DFT results

According to DFT-LDA, the Ni5ZrB2 (100) surface [#71] (slab thickness = 6.7 Å) has a DOS within ~0.2 eV of EF of 0.577 states/eV per atom.
At the optPBE-vdW level, an atomically thin sheet of PtCoSe4 [#10] (3 layers thick) shows a DOS within ~0.2 eV of EF of 0.608 states/eV per atom.
According to DFT (PBEsol), the Y6Mg2C (001) surface [#12] (slab thickness = 5.7 Å) has a DOS within ~0.2 eV of EF of 1.873 states/eV per atom.
At the r²SCAN-L level, Cu7Ag2 [#148] shows a DOS within ~0.2 eV of EF of 0.294 states/eV per atom.
At the r2SCAN meta-GGA level, Sc5SiTe4 [I4/m] shows a DOS within ~0.2 eV of EF of 0.593 states/eV per atom.
At the HSE06 hybrid DFT level, a (10-10)-oriented surface of kotulskite (palladium monotelluride) (slab thickness = 7.2 Å) (remark: doubtful) shows a DOS within ~0.2 eV of EF of 0.346 states/eV per atom.
According to optB86b-vdW, the Ru2ScP2 (100) surface [#139] (slab thickness = 7.9 Å) has a DOS within ~0.2 eV of EF of 0.531 states/eV per atom.
At the DFT (PBEsol) level, the ZnZrSc2 (110) surface [#123] (slab thickness = 4.5 Å) shows a DOS within ~0.2 eV of EF of 1.017 states/eV per atom.
According to r2SCAN meta-GGA, the CoMgAs (110) surface [#62] (slab thickness = 8.4 Å) (remark: doubtful) has a DOS within ~0.2 eV of EF of 0.273 states/eV per atom, a near-EF spin polarization of 42.90 % and a largest atomic spin magnetic moment of 1.605 μB.
According to r2SCAN meta-GGA, In3NiPd [#164] has a DOS within ~0.2 eV of EF of 0.303 states/eV per atom.
At the r2SCAN meta-GGA level, the Ga2ZnAu2La (11-20) surface [#164] (slab thickness = 8.8 Å) shows a DOS within ~0.2 eV of EF of 0.596 states/eV per atom.
At the DFT-LDA level, the (10-10) surface of La2Cu6P3 [P-62m] (18.5 Å film) shows a DOS within ~0.2 eV of EF of 0.380 states/eV per atom.